HfAg3S4 (P-43m, #215) | SCAN (remark: doubtful: it includes the strain energy of another functional's geometry) | ΔHf -0.6 eV/atom
LiSnP (P6_3mc, #186) | r²SCAN | ΔHf -0.1 eV/atom
Li2ZnF4 (I4/mmm, #139) | LAK (remark: doubtful: it includes the strain energy of another functional's geometry) | ΔHf -2.8 eV/atom
Ca8AgPd3 (P422, #89) | MACE-MPA-0 (machine-learned potential) | ΔHf -0.5 eV/atom